DFT results

GGA-PBEsol gives Y2ReO5 (P4/n, #85) a direction-averaged hole mass mh (harmonic mean) of 1.718 m_0.
DFT-LDA predicts that wurtzite CdS (P63mc) has a direction-averaged hole mass mh (harmonic mean) of 0.282 m_0. Experimentally, it has a hole mass of 0.8 m_e (density-of-states).
DFT-LDA predicts that ordered Si2.5Ge0.5N4 (Pm, #6) (biaxial ε∥ = +3%, (001) plane) has a direction-averaged hole mass mh (harmonic mean) of 1.003 m_0.
rev-vdW-DF2 gives ordered Sn0.25Ge0.75S (Pm, #6) a direction-averaged hole mass mh (harmonic mean) of 0.440 m_0.
DFT-LDA gives InAlO3 (R32, #155) (biaxial ε∥ = -3.6%, (10-10) plane) (remark: doubtful) a direction-averaged hole mass mh (harmonic mean) of 1.416 m_0.
DFT-LDA gives InPb2VO6 (Amm2, #38) (using the ScPb2VO6 cell parameters) a direction-averaged hole mass mh (harmonic mean) of 0.524 m_0.
GGA-PBEsol gives Ba3HfSn2O9 (P4/mmm, #123) (-0.5% uniaxial deformation along [110]) a direction-averaged hole mass mh (harmonic mean) of 1.778 m_0, an energy relative to the unstrained structure of 0.318 meV per atom and a longitudinal stress in uniaxial tension (+) or compression (−) of -1.223 GPa.
DFT-LDA gives ordered WS1.25Te0.75 (Pm, #6) (under 4 GPa pressure) a direction-averaged hole mass mh (harmonic mean) of 1.135 m_0.
GGA-PBEsol predicts that ordered Ge0.375Si0.625 (Cm, #8) (+3% uniaxial deformation along [100]) (remark: doubtful: the gap is so narrow that the bands may be inverted) has a direction-averaged hole mass mh (harmonic mean) of 0.164 m_0.
DFT-LDA predicts that ordered Ge1.5Si1.5N4 (Pm, #6) (+3% shear, axes [100] and [010]) has a direction-averaged hole mass mh (harmonic mean) of 1.211 m_0.
GGA-PBE predicts that LaScAl2O6 (P4/mmm, #123) has a direction-averaged hole mass mh (harmonic mean) of 0.851 m_0.
LAK predicts that CaSnMoO6 (P312, #149) has a direction-averaged hole mass mh (harmonic mean) of 3.847 m_0.
GGA-PBEsol predicts that Li2Si2O5 (Ccc2) (+3% biaxial strain in the (001) plane) (remark: doubtful) has a direction-averaged hole mass mh (harmonic mean) of 3.944 m_0.
GGA-PBEsol predicts that a free-standing 2D crystal of W2MoS4Se2 has a direction-averaged hole mass mh (harmonic mean) of 0.488 m_0.
GGA-PBEsol predicts that cubic barium metatitanate (Pm-3m, #221) (under uniaxial strain of +2% in the [111] direction, other dimensions fixed) (remark: doubtful) has a direction-averaged hole mass mh (harmonic mean) of 1.153 m_0.
GGA-PBEsol predicts that ordered Zn0.5Cd0.5Ga2Se4 (C2, #5) has a direction-averaged hole mass mh (harmonic mean) of 0.274 m_0.